crystal; symmetry; case; functional; remark; result
rutile magnesium fluoride; -; W_i defect, atoms exchanged with reservoirs of the pure elements; r2SCAN with HSE06 band edges; "a lower state may be missing; an unsure finite-size correction; not checked against measurements"; "ΔH_f (E_F = E_VBM + E_g/2) 6.97 eV; equilibrium charge state for a mid-gap Fermi level 3 e"
GaAlSb2; P-4m2; interstitial Li, an ordered alloy, with the pure elements as reservoirs; rev-vdW-DF2 with HSE06 band edges; "a lower state may be missing; not checked against measurements"; "ΔH_f (E_F = E_VBM + E_g/2) -0.40 eV; equilibrium charge state for a mid-gap Fermi level 1 e"
Zn4SeS3; P-43m; O_S defect, ordered alloy, elemental reference states for all atomic chemical potentials; rev-vdW-DF2 with HSE06 band edges; not checked against measurements; "ΔH_f (E_F = E_VBM + E_g/2) -0.79 eV; equilibrium charge state for a mid-gap Fermi level 0.00 e"
zinc-blende InSb; F-43m; Gd on In's site, with the pure elements as reservoirs; r2SCAN+rVV10 with HSE06 band edges; "an unsure finite-size correction; the guest's 4f shell is frozen; not checked against measurements"; "ΔH_f (E_F = E_VBM + E_g/2) -0.59 eV; equilibrium charge state for a mid-gap Fermi level 0.00 e"
cristobalite-like GeSe2; I-42d; interstitial Ag, with the pure elements as reservoirs; hybrid DFT (HSE06); "a lower state may be missing; not checked against measurements"; "ΔH_f (E_F = E_VBM + E_g/2) 0.13 eV; equilibrium charge state for a mid-gap Fermi level 1 e; formation energy in the +1 charge state with the Fermi level at the valence band maximum -1.09 eV; formation energy in the -1 charge state with the Fermi level at the valence band maximum 2.86 eV"
Al4Sb3As; P-43m; Cl_i defect, ordered alloy, elemental reference states for all atomic chemical potentials; hybrid DFT (HSE06); "a lower state may be missing; not checked against measurements"; "ΔH_f (E_F = E_VBM + E_g/2) 0.55 eV; equilibrium charge state for a mid-gap Fermi level -1 e; formation energy in the +1 charge state with the Fermi level at the valence band maximum 0.22 eV; formation energy in the -1 charge state with the Fermi level at the valence band maximum 1.26 eV"
Al3InP4; P-43m; Mn_In defect, ordered alloy, elemental reference states for all atomic chemical potentials; hybrid DFT (HSE06); "a hybrid suits this metal reservoir poorly; not checked against measurements"; "ΔH_f (E_F = E_VBM + E_g/2) -0.30 eV; equilibrium charge state for a mid-gap Fermi level -1 e; formation energy in the +1 charge state with the Fermi level at the valence band maximum 0.28 eV; formation energy in the 0 charge state with the Fermi level at the valence band maximum 0.44 eV; formation energy in the -1 charge state with the Fermi level at the valence band maximum 0.91 eV"
AlGa7As8; F-43m; Li_Ga defect, ordered alloy, 24g site with 4-fold As coordination, mean distance 2.46 Å, atoms exchanged with the pure elemental phases; hybrid DFT (HSE06); not checked against measurements; "ΔH_f (E_F = E_VBM + E_g/2) 0.96 eV; equilibrium charge state for a mid-gap Fermi level -2 e; formation energy in the -1 charge state with the Fermi level at the valence band maximum 2.08 eV; formation energy in the -2 charge state with the Fermi level at the valence band maximum 2.45 eV"
AlGa3P4; P-43m; Ir_Al defect, ordered alloy, elemental reference states for all atomic chemical potentials; hybrid DFT (HSE06); "a hybrid suits this metal reservoir poorly; not checked against measurements"; "ΔH_f (E_F = E_VBM + E_g/2) 2.48 eV; equilibrium charge state for a mid-gap Fermi level -1 e; formation energy in the +2 charge state with the Fermi level at the valence band maximum 1.31 eV; formation energy in the -1 charge state with the Fermi level at the valence band maximum 3.63 eV; formation energy in the -2 charge state with the Fermi level at the valence band maximum 5.73 eV"
galena (lead sulfide); Fm-3m; Sn_S defect, atoms exchanged with reservoirs of the pure elements; rev-vdW-DF2 with HSE06 band edges; "a lower state may be missing; not checked against measurements"; "ΔH_f (E_F = E_VBM + E_g/2) 2.97 eV; equilibrium charge state for a mid-gap Fermi level -2 e"
silicon; -; Zn_Si defect, atoms exchanged with reservoirs of the pure elements; r2SCAN with HSE06 band edges; not checked against measurements; "ΔH_f (E_F = E_VBM + E_g/2) 2.09 eV; equilibrium charge state for a mid-gap Fermi level -1 e"
zinc-blende GaP; F-43m; Bi on Ga's site, with the pure elements as reservoirs; r2SCAN with HSE06 band edges; not checked against measurements; "ΔH_f (E_F = E_VBM + E_g/2) 3.20 eV; equilibrium charge state for a mid-gap Fermi level 0.00 e"